Simulation summary

Calculations on an inhibitor layer of butanoic acid (bound by nPrCOOH → C4H7O2* + ½ H2) on bare (0001) face of ruthenium (A = 1.57 nm² per cell) with r2SCAN+rVV10 (remark: this method missed its lab check on layers' densities and losses) yield a reaction energy per added molecule (from 4.4 to 5.1 per nm²) of -1.81 eV, a reaction energy per added molecule (from 5.1 to 5.7 per nm²) of -1.54 eV, a reaction energy per added molecule (from 5.7 to 6.3 per nm²) of -1.64 eV and a reaction energy per added molecule (from 6.3 to 7 per nm²) of 0.73 eV.